Computed values

* Ta2NbGe6 (space group C222): GGA-PBEsol (remark: doubtful: it includes the strain energy of another functional's geometry) heat of formation -0.36 eV/atom